Within r2SCAN+rVV10, Mg₂ZnAs₂ (Ibca) is found to have a mass per unit volume of 3.96 g cm⁻³, a formation energy ΔEcp relative to the most competing phases of 36 meV atom⁻¹ and an E_coh per atom of 2.85 eV atom⁻¹.
Within r2SCAN+U, LiNiSbO4 (Imma) is found to have a net magnetic moment μ of 0.00 μB per atom.
Within r2SCAN meta-GGA, the Ti₃C₂ (0001) surface (P3̄m1) is found to have a surface formation energy of 1.85 J m-2.
NaPm3Se4 (Pm-3m) was studied in r2SCAN+rVV10, where its lowest formation energy of an AB + BA antisite defect pair equals 0.31 eV.
Within r2SCAN0, Mg₃₁MnO₃₂ (Pm3̄m) (remark: the magnetic order is undecided) is found to have a highest magnetic moment on any atom of 4.24 μ_B and a saturation magnetization of 0.10 T.
Within HSE06 hybrid DFT, NpTi₂O₆ (C2/m) is found to have a volume per atom of 12.3 Å³/atom.
Within r2SCAN meta-GGA, FeNiPt6 (P4/mmm) is found to have a volume per atom of 14.5 Å³/atom.
Fe₂In₂S₅ (P2/c) was studied in HSE06 hybrid DFT, where its calculated smallest valence-to-conduction band separation at the same k-point equals 1.86 eV.